Within r2SCAN, YSc2In3N6 (space group Cm, No. 8) is found to have a computed min. direct gap of 1.614 eV.

Within HSE06, W4AuGeC2 (space group P-6m2) is found to have a V/N of 13.5 A^3/atom.

Within GW (G0W0@r²SCAN), YCu2BiO2Se2 (space group Cmm2) (at 15 GPa) is found to have a computed energy gap of 2.16 eV.

Ga2Te3 (space group I41md, No. 109) was studied in HSE06, where its computed energy gap equals 1.61 eV. Experiment gives Ga2Te3 (F-43m) a band gap of 1.3 eV.